Computed values

BEEF-vdW run on MoRu2Ni in P4/mmm finished: elastic stiffness c13 = 210.3 GPa, elastic stiffness c33 = 373.9 GPa, elastic stiffness c44 = 173.9 GPa, νH = 0.275, aggregate compressional wave velocity VP = 6.414 km/s, aggregate shear-wave velocity VS = 3.576 km/s
PBEsol run on tetragonal AlMnPd₆ in P4/mmm, #123 finished: elastic stiffness c13 = 162.8 GPa, elastic stiffness c33 = 236.2 GPa, elastic stiffness c44 = 94.24 GPa, highest spin moment of any atom = 3.794 μB, νH = 0.351, aggregate compressional wave velocity VP = 5.079 km/s
PBEsol run on Fe2CrCSn in P4/mmm finished: elastic stiffness c13 = 115.8 GPa, elastic stiffness c33 = 484.2 GPa, elastic stiffness c44 = 98.63 GPa, highest spin moment of any atom = 1.071 μB, νH = 0.258
r2SCAN run on tetragonal BeCdSi₂As₄ in I4̄, #82 finished: elastic stiffness c13 = 54.87 GPa, elastic stiffness c33 = 118.5 GPa, elastic stiffness c44 = 59.09 GPa, νH = 0.246, aggregate compressional wave velocity VP = 5.442 km/s, aggregate shear-wave velocity VS = 3.159 km/s
PBEsol run on tetragonal Rb₂TeCl₄I₂ in I4/m, #87 finished: elastic stiffness c13 = 6.91 GPa, elastic stiffness c33 = 14.80 GPa, elastic stiffness c44 = 4.93 GPa, νH = 0.291, aggregate compressional wave velocity VP = 1.984 km/s, aggregate shear-wave velocity VS = 1.078 km/s
r2SCAN run on rhombohedral Ag₂InBiI₆ in R3, #146 finished: elastic stiffness c13 = 10.04 GPa, elastic stiffness c33 = 10.11 GPa, elastic stiffness c44 = 4.46 GPa, νH = 0.348, aggregate compressional wave velocity VP = 1.844 km/s, aggregate shear-wave velocity VS = 0.890 km/s
PBEsol run on rhombohedral AlNiO₃ in R3c, #161, with the lattice vectors of TiNiO₃ finished: elastic stiffness c13 = 56.61 GPa, elastic stiffness c33 = 276.4 GPa, elastic stiffness c44 = 61.90 GPa, highest spin moment of any atom = 0.752 μB, νH = 0.258, aggregate compressional wave velocity VP = 7.192 km/s
PBEsol run on tetragonal Cs₂SrCdSb₂ in P4̄m2, #115 finished: elastic stiffness c13 = 11.71 GPa, elastic stiffness c33 = 27.60 GPa, elastic stiffness c44 = 6.17 GPa, νH = 0.285, aggregate compressional wave velocity VP = 2.527 km/s, aggregate shear-wave velocity VS = 1.386 km/s